Simulation summary

## gas-phase dissociative electron attachment e⁻ + Et2O → CH3CH2OCH2CH2⁻ (as loosely held pieces) + H, parent molecule: diethyl ether
PBE0-D3(BJ)//ωB97X-D3(BJ) results
remark: not checked against measurements
0 K thermochemical threshold energy: 3.22 eV

## gas-phase dissociative electron attachment e⁻ + MoCp(OH) → MoCp⁻ + OH
r2SCAN-D4//ωB97X-D3(BJ) results
remark: not checked against measurements
0 K thermochemical threshold energy: 4.16 eV

## electron-impact cracking of ZrCl4(PH3) gas to ZrCl4⁺ + PH3 + 2e⁻
r2SCAN-D4//ωB97X-D3(BJ) results
remark: not checked against measurements
0 K thermochemical threshold energy: 11.46 eV

## gas-phase dissociative ionization e⁻ + Hthd → (CH3)3CC(O)CHC(OH)C(CH2)(CH3)2 + H⁺ + 2 e⁻, parent molecule: 2,2,6,6-tetramethyl-3,5-heptanedione (enol)
ωB97M-V//ωB97X-D3(BJ) results
0 K thermochemical threshold energy: 17.80 eV

## gas-phase dissociative ionization e⁻ + YCl3(OMe2) → YCl2(OMe2) + Cl⁺ + 2 e⁻
ωB97M-V//ωB97X-D3(BJ) results
remark: not checked against measurements
0 K thermochemical threshold energy: 18.67 eV

## gas-phase electron-impact dissociative ionization e + TaOCl → TaO⁺ + Cl + 2e
r2SCAN-D4//ωB97X-D3(BJ) results
remark: not checked against measurements; a ground state's spin is unsure; lacks the spin-orbit correction
0 K thermochemical threshold energy: 12.54 eV

## gas-phase dissociative ionization e⁻ + NtBu → (CH3)2CN⁺ (rearranged) + CH3 + 2 e⁻, parent molecule: tert-butylnitrene
PBE0-D3(BJ)//ωB97X-D3(BJ) results
remark: not checked against measurements
0 K thermochemical threshold energy: 7.09 eV

## polar dissociation of an isolated C6F14 molecule by electron impact to isomerized CF3CF2CFCF2CF2CF3⁺ and F⁻, parent molecule: perfluorohexane
B2GP-PLYP-D3(BJ)//ωB97X-D3(BJ) results
remark: not checked against measurements
0 K thermochemical threshold energy: 10.71 eV

## gas-phase negative ion formation via e⁻ + YCl2(SH) → YCl(SH)⁻ + Cl
B2GP-PLYP-D3(BJ)//ωB97X-D3(BJ) results
remark: not checked against measurements
0 K thermochemical threshold energy: 3.80 eV

## gas-phase dissociative electron attachment e⁻ + InMe2(NCO) → InMe(NCO) + CH3⁻
PBE0-D3(BJ)//ωB97X-D3(BJ) results
remark: not checked against measurements
0 K thermochemical threshold energy: 2.65 eV

## gas-phase negative ion formation via e⁻ + IrOBr → IrO⁻ + Br
CCSD(T)//ωB97X-D3(BJ) results
remark: not checked against measurements; some of this molecule's thresholds have a large triples correction; spin-contaminated
0 K thermochemical threshold energy: 1.51 eV

## gas-phase dissociative electron attachment e⁻ + SiMe(NMe2)3 → Si(NMe2)3⁻ + CH3
r2SCAN-D4//ωB97X-D3(BJ) results
remark: not checked against measurements
0 K thermochemical threshold energy: 2.69 eV

## polar dissociation of an isolated CFClI2 molecule to CClI2⁺ and F⁻ by electron impact
r2SCAN-D4//ωB97X-D3(BJ) results
remark: not checked against measurements
0 K thermochemical threshold energy: 8.51 eV

## gas-phase ion-pair formation e⁻ + tBu-dad → (CH3)3CNCHCNC(CH3)3⁺ + H⁻ + e⁻, parent molecule: 1,4-di-tert-butyl-1,4-diazabutadiene
B2GP-PLYP-D3(BJ)//ωB97X-D3(BJ) results
remark: not checked against measurements
0 K thermochemical threshold energy: 8.92 eV

## polar dissociation of an isolated Si2H5Cl molecule to Si2H5⁺ and Cl⁻ by electron impact, parent molecule: chlorodisilane
B2GP-PLYP-D3(BJ)//ωB97X-D3(BJ) results
remark: not checked against measurements
0 K thermochemical threshold energy: 8.50 eV

## gas-phase dissociative electron attachment e⁻ + AlEt2Cl → AlEt2 + Cl⁻
ωB97M-V//ωB97X-D3(BJ) results
remark: not checked against measurements
0 K thermochemical threshold energy: 1.78 eV